According to rev-vdW-DF2, cyclic CH₂CH₂CHCHCH₂CHCHCH adsorbed on the Ir(100) surface has a shortest bond from adsorbate C to surface Ir of 2.13 Å and a longest C-C bond length within the adsorbate of 1.53 Å.